DFT results

ordered NiGe<sub>0.75</sub>Si<sub>0.25</sub> (Pm, #6) by DFT-r2SCAN (remark: metallic, and in good metals electrons carry most of the heat) => ratio of bulk to shear moduli (K/G) 2.10, longitudinal sound velocity 5.75 km/s, v<sub>t</sub> 3.11 km/s, Debye sound velocity v<sub>D</sub> 3.47 km/s, Debye temperature 440 K, minimum lattice thermal conductivity 1.2 W/mK
YAg<sub>2</sub>Zn (Cmcm, #63) by DFT-r2SCAN => hyperbolic bandwidth 0.00 eV, average imaginary part of the interband relative permittivity (800–2500 nm) 40
Mg2MnNbO6 (P1) by r2SCAN+U => energy separation to the next valence band of the same spin 1.03 eV
SrBiCuTe<sub>3</sub> (P2<sub>1</sub>/m, #11) by r2SCAN+rVV10 => pressure derivative of the band gap 62.1 meV/GPa, calculated bandgap volume deformation potential α<sub>V</sub> -2.30 eV, calculated dE_g^dir/d ln V -2.44 eV, bulk modulus B 37.1 GPa
Sm<sub>2</sub>Cu(SO<sub>4</sub>)<sub>2</sub>(TeO<sub>3</sub>)<sub>2</sub> (P-1, #2) by r2SCAN+U => site-averaged Cu spin moment (incl. induced contributions) 1 μB
Sr<sub>8</sub>Co<sub>8</sub>O<sub>23</sub> (Fmm2, #42) by r2SCAN+U => enthalpy of formation -1.94 eV per atom
HfNi<sub>4</sub> (P4/mmm, #123) by DFT-r2SCAN => smallest nickel–nickel separation d<sub>min</sub> 2.45 angstrom, minimum Hf–Ni interatomic distance 2.59 angstrom
Cs2MnF5 (P4/mmm) by r2SCAN+U shifted to the HSE06 gap => refractive index perpendicular to the c axis at 589 nm 1.50, refractive index n<sub>c</sub> at 589 nm 1.46